Computed values

formula; system; functional; remark; result
amorphous In-Zn-O with In:Zn = 1:1; "O atom (neighbours In at 2.07 Å (which has 5 O), Zn at 2.12 Å (4 O), In at 2.21 Å (6 O), In at 2.55 Å (5 O); 2.93 Å from the defect) at an O vacancy (charge +2; the missing O was bonded to 3 In; nearest metals In at 1.9 Å, In at 2.1 Å, In at 2.6 Å, Zn at 2.9 Å and Zn at 3.3 Å)"; LAK with a full core hole on r2SCAN geometries; "such values missed their lab check; a learned potential made the glass"; "shift of the onset of the O K-edge absorption (relative to the same atom without the defect) -0.31 eV; shift of the centroid of the O K-edge absorption (relative to the same atom without the defect) -0.12 eV"
gas-phase dissociative ionization e⁻ + Ti(OMe) → Ti⁺ + OCH3 + 2 e⁻; -; ωB97M-V//ωB97X-D3(BJ); "not checked against measurements; unsure, as CCSD(T) disagrees; a ground state's spin is unsure"; thermochemical threshold energy at 0 K 10.40 eV
NH2O⁻-mediated Si–O bond scission in the SiO2 model cluster Si(OSiH3)2F-OSiH3 in water; 1 M etchant, 3 more waters treated explicitly, associative channel; LC-ωPBE-D3(BJ)/SMD//B3LYP-D4; this method missed its lab check; Gibbs energy of the product complex relative to the separated reactants (25 °C) -25.3 kJ/mol
gas-phase dissociative electron attachment e⁻ + TeMe(NCO) → TeMe + NCO⁻; -; r2SCAN-D4//ωB97X-D3(BJ); not checked against measurements; thermochemical threshold energy at 0 K -0.89 eV